crystal	space group	system	theory	VBM depth below vacuum [eV]
Ge3F8(10-2) surface	P2_1/c	terminated by GeF over F, from the bulk band edges	r2SCAN+rVV10	7.65
yttrium indium oxide Y3InO6	R-3	(10-11)-oriented surface, terminated by a half-occupied layer of In over YO, from the bulk band edges	r²SCAN	5.89
beta-VO(SO4)	Pnma	(100) surface, ending in O (out of O3S) over O, V, O2S (out of O3S), O, O and O3S, from the bulk band edges	HSE	10.35
Cu2Ga2SeS3(20-1) surface	C2	terminated by Cu over S, from the bulk band edges	HSE	5.79
manganese aluminum silicide MnAlSi	I4mm	(101)-oriented surface, terminated by Si over Mn, from the bulk band edges	HSE	5.30
Sc2Si9B36C(110) surface	Cm	terminated by SiB2 over 2 B, from the bulk band edges	HSE	5.90
CsCN7(110) surface	P2_12_12_1	terminated by N over N (out of CsN), 2 N (out of CN4), 2 N (out of 3 N), C, CsN, N (out of 3 N), CN2 (out of CN4), Cs (out of CsN), N and N, from the bulk band edges	HSE	6.54
SrAu2SiTe4(001) surface	I222	terminated by 2 Te over SrAu2Si, from the bulk band edges	HSE	5.07
MgCoP4O12	C2/c	(100) surface, ending in O (out of PO) over half a plane of Co, O, P (out of PO) and O, from the bulk band edges	r2SCAN+U	8.24
ZnWO4	C2/c	(010) surface, ending in 2 O over Zn, from the bulk band edges	HSE	8.73
rubidium cadmium bromide RbCdBr3	Pnma	(001)-oriented surface, terminated by Br over Rb, from the bulk band edges	HSE	6.91
barium tantalum oxide Ba3Ta2O8	R-3m	(01-12)-oriented surface, terminated by O over Ba, from the bulk band edges	r²SCAN	5.79
Cu2MgSiSe2S2(30-1) surface	C2	terminated by CuSeS over MgSi, from the bulk band edges	r²SCAN	5.46
Tl2Pb(SeO4)2(11-20) surface	R-3m	terminated by 2 O over Tl2PbSe2O4, from the bulk band edges	HSE	7.69
lanthanum molybdenum oxide La7Mo7O30	R-3	(10-10)-oriented surface, terminated by 2 O (out of 5 O) over 2 O (out of 3 O), La (out of LaO), LaO, Mo, Mo (out of MoO), O, O (out of MoO), O (out of LaO), O, O (out of 3 O), 2 O, 3 O (out of 5 O) and LaMo, from the bulk band edges	HSE	4.92
Ruddlesden–Popper Sr2FeO3F(001) surface	-	terminated by F over Sr, from the bulk band edges	HSE	4.60
Ca2O(SO4)	C2/m	(100) surface, ending in O over 2 O, S, O, Ca and Ca, from the bulk band edges	r²SCAN	7.24
zirconium ruthenium antimonide Zr2Ru3Sb2	R3m	(01-12)-oriented surface, terminated by 2 Sb over 2 Ru, from the bulk band edges	HSE	4.81
copper magnesium indium selenide CuMg2InSe4	Cm	(001)-oriented surface, terminated by Cu over Se, from the bulk band edges	r2SCAN+rVV10	4.53
Ag2Ga2Se3S(20-1) surface	C2	terminated by Ag over S, from the bulk band edges	HSE	5.97
AgNb2PS10(110) surface	C2/c	terminated by S over AgS3, P, Ag and S, from the bulk band edges	HSE	5.91
AgGaTe2	I-42d	(101) surface, ending in Te over Ga, from the bulk band edges	HSE	5.42
kermesite (Sb2OS2)	-	(1-10)-oriented surface, terminated by S over a half-occupied layer of Sb, SbO and S, from the bulk band edges	HSE	6.18
silver gallium aluminum telluride Ag2GaAlTe4	I-4	(001)-oriented surface, terminated by a half-occupied layer of AgGa over 2 Te, from the bulk band edges	r2SCAN+rVV10	5.18
Rb4P21I(010) surface	Cmcm	terminated by a half-occupied layer of Rb over P, from the bulk band edges	HSE	4.53
thallium yttrium telluride TlYTe2	R-3m	(0001)-oriented surface, terminated by a half-occupied layer of Tl over Te, from the bulk band edges	HSE	3.35
CsCrP2O7(110) surface	P2_1/c	terminated by O over CsO and Cs, from the bulk band edges	HSE	7.02
aluminum vanadium oxide AlVO3	P-1	(010)-oriented surface, terminated by O over Al, from the bulk band edges	HSE	6.77
zinc manganese oxide Zn3Mn3O8	C2/m	(20-1)-oriented surface, terminated by Zn over Zn and O, from the bulk band edges	HSE	6.20
chiolite Na5Al3F14(001) surface	-	terminated by a half-occupied layer of Na over F, from the bulk band edges	r²SCAN	6.52
YBO2Te(110) surface	Cmc2_1	terminated by Te over Y, from the bulk band edges	r²SCAN	4.93
Ca2CoSbO6(10-1) surface	P2_1/c	terminated by 2 O over O, from the bulk band edges	HSE	7.03